Simulation summary

Lu$_3$S$_2$ in R$\bar{3}$m
functional: PET-OMat-S (machine-learned potential)
Voigt–Reuss–Hill shear modulus: 46.17 GPa
VRH-averaged elastic modulus E: 116.0 GPa
elastic tensor component C$_{11}$: 138.8 GPa
elastic tensor component C$_{12}$: 36.13 GPa
elastic tensor component C$_{13}$: 57.65 GPa
elastic tensor component C$_{33}$: 133.2 GPa

LaNiO$_3$ in R$\bar{3}$c
functional: PBEsol+SOC
DOS near E$_F$ (about ±0.2 eV): 0.391 states/eV per atom

CaGa$_2$SiP$_3$N in Cm
functional: DFT (r2SCAN)
average N nearest-neighbor distance: 1.735 Å
average P nearest-neighbor distance: 2.236 Å

B4AsP3 in Cm
functional: GFN1-xTB (tight binding)
H$_V$ (empirical estimate): 20.43 GPa
longitudinal sound velocity v$_l$ (polycrystalline): 9.751 km s⁻¹
v$_t$ (polycrystal): 6.153 km s⁻¹
θ$_D$ from elastic constants: 874.2 K